DFT results

We ran rVV10 on a sheet of monoclinic ZrPtSe4 (No. 12) (number of layers: 1) and found that its cleaving energy is 0.4 J m-2.